Simulation summary

Crystal & Space group & Functional & Electron-phonon coupling parameter & 300 K electron mean free path [nm] \\
\hline
Ru2 Sc1 Zr1 & No. 225 & r2SCAN meta-GGA & 0.138 & 27.98 \\
Al1 Ca1 Ni3 Zn1 & No. 10 & r2SCAN meta-GGA & 0.261 & 8.525 \\